Simulation summary

- Si: the Si(001) surface with 1 As, 2 P and 2 H added, structure 1d59ef: DFT (r2SCAN) energy referenced to the starting point -0.19 eV